DFT results

We ran transition-state theory on r²SCAN+rVV10 with RPBE's prefactor on a single Ru adatom at an A step (with a square microfacet) of fcc Co(111) (remark: this method missed its lab check on barriers) and found that its step-edge diffusion hop rate per path along the lower side of the step at 25 °C is 3.2e+08 s⁻¹, its step-edge diffusion hop rate per path along the lower side of the step at 100 °C is 2e+09 s⁻¹, its step-edge diffusion hop rate per path along the lower side of the step at 250 °C is 1.5e+10 s⁻¹ and its step-edge diffusion hop rate per path along the lower side of the step at 400 °C is 4.8e+10 s⁻¹.